Computed values

Within PBE+D3(BJ), AsSbSTe2 in R3m is found to have a direction-averaged hole mass m_h (harmonic mean) of 0.144 m0.
In2GaP3 in Imm2 (-0.8% uniaxial strain along [010]) was studied in GGA-PBEsol, where its direction-averaged hole mass m_h (harmonic mean) equals 0.150 m0, its strain energy per atom equals 0.509 meV atom⁻¹ and its σ (uniaxial, tension positive) equals -0.834 GPa.
Cs3BrI2 in C2/m (at 1.5 GPa) was studied in PBE+D3(BJ), where its direction-averaged hole mass m_h (harmonic mean) equals 1.025 m0.
CsH2AsO4 in P21/m (-0.5% uniaxial strain along [100]) was studied in GGA-PBE (remark: doubtful), where its direction-averaged hole mass m_h (harmonic mean) equals 5.835 m0.
InGaAlP3 in Imm2 (on the lattice of InGaAlAs3) was studied in DFT-LDA, where its direction-averaged hole mass m_h (harmonic mean) equals 0.159 m0.
Within WC, Li2NbAsO6 in R3 (remark: doubtful) is found to have a direction-averaged hole mass m_h (harmonic mean) of 2.880 m0.
Zn3SiO5 in P4/nmm (-0.5% biaxial strain in the (001) plane) was studied in GGA-PBE (remark: doubtful), where its direction-averaged hole mass m_h (harmonic mean) equals 1.474 m0.
Within PBE+D3(BJ), WSeTe in P-6m2 is found to have a direction-averaged hole mass m_h (harmonic mean) of 0.585 m0.
Sr2ZrHfO6 in I4/m was studied in PW91, where its direction-averaged hole mass m_h (harmonic mean) equals 2.333 m0.
Within r²SCAN, SrAl2SnO6 in I-42m (at 2 GPa) is found to have a direction-averaged hole mass m_h (harmonic mean) of 1.262 m0.
ScY2AlO6 in Cm was studied in GGA-PBE (remark: doubtful), where its direction-averaged hole mass m_h (harmonic mean) equals 1.429 m0.
Within GGA-PBEsol, SnWO5 in Pm (-3.6% uniaxial strain along [001]) is found to have a direction-averaged hole mass m_h (harmonic mean) of 1.997 m0.
ordered Na0.5Li0.5C in Imm2 (+3% biaxial strain in the (010) plane) was studied in GGA-PBE (remark: doubtful), where its direction-averaged hole mass m_h (harmonic mean) equals 2.067 m0.
CaHgF4 in Cmmm was studied in r²SCAN (remark: doubtful), where its direction-averaged hole mass m_h (harmonic mean) equals 2.323 m0.
Within GGA-PBE, Pb2TiZrO6 in Fm-3m is found to have a direction-averaged hole mass m_h (harmonic mean) of 0.490 m0, a Hill-averaged shear modulus G_H of 20.59 GPa, an isotropic Young's modulus in the Voigt–Reuss–Hill (VRH) scheme of 59.30 GPa, a C11 of 286.2 GPa and a C12 of 103.8 GPa. Experiment gives PbZr0.5Ti0.5O3 (alloy) a shear modulus of 30 GPa (ceramic, sample possibly porous).
Within SCAN, Si2N2O in Cmc21 (+1% uniaxial strain along [100]) is found to have a direction-averaged hole mass m_h (harmonic mean) of 2.148 m0.
ordered AlSe0.5S0.5 in P-6m2 (+4.5% biaxial strain in the (0001) plane, other dimensions held) was studied in r2SCAN+D4, where its direction-averaged hole mass m_h (harmonic mean) equals 0.602 m0.
Within PBE+D3(BJ), Ga2PBr in R3m is found to have a direction-averaged hole mass m_h (harmonic mean) of 0.571 m0, a Hill-averaged shear modulus G_H of 13.44 GPa, an isotropic Young's modulus in the Voigt–Reuss–Hill (VRH) scheme of 34.48 GPa, a C11 of 76.88 GPa and a C12 of 24.29 GPa.
A sheet of MoS2 was studied in rev-vdW-DF2 (remark: doubtful), where its direction-averaged hole mass m_h (harmonic mean) equals 0.570 m0.
Within DFT-LDA, In2GaAl2As5 in Imm2 is found to have a direction-averaged hole mass m_h (harmonic mean) of 0.100 m0.
Within GFN1-xTB (tight binding), β-Si3N4 is found to have a direction-averaged hole mass m_h (harmonic mean) of 1.674 m0.
GeBi2Te4 in R-3m was studied in optB88-vdW, where its direction-averaged hole mass m_h (harmonic mean) equals 0.124 m0.
Pb2TiSnO6 in P4/mmm (on the lattice of Ca2TiSnO6) was studied in GGA-PBEsol, where its direction-averaged hole mass m_h (harmonic mean) equals 0.442 m0.
PbCaO2 in Pmma was studied in r²SCAN, where its direction-averaged hole mass m_h (harmonic mean) equals 0.393 m0.